Simulation summary

When an adlayer of MoCp on Mo(111) (1.55 nm² cell) is calculated with rev-vdW-DF2 (remark: at best metastable in rev-vdW-DF2; a forced packing, past saturation; lies above a mixture of thinner and denser layers in rev-vdW-DF2), the WF at 5.2 per nm² is 3.14 eV and the Δq_Bader per adsorbate (mean, negative for electron gain) at 5.2 nm⁻² is -0.29 e.

When pseudomorphic Cu on Zn(0001) (2 monolayers) is calculated with r2SCAN+rVV10, the work function, φ is 4.89 eV, the nearest-neighbour distance between first-layer atoms and substrate Zn atoms is 2.56 Å, the net Bader charge per atom of the first layer is -0.02 e, the top-layer spin magnetic moment per atom (Hirshfeld, absolute value) is 0.00 μ_B and the ε_d − E_F (top layer) is -2.43 eV.

When a free-standing 0.21 nm thick (100) film of Cu3Al in Pmmn (with the a axis shorter than b, 1 atomic layer) is calculated with r2SCAN meta-GGA (remark: this method missed its lab check on elements' work functions; may not be converged in k-points), the electron work function is 4.39 eV.

When single Mg atom on free-standing graphene with a C monovacancy whose 3 edge atoms are substituted by N (as-landed position, N_sheet = 71 with PBC) is calculated with r2SCAN+rVV10, the work function on the side with the atom is 3.64 eV.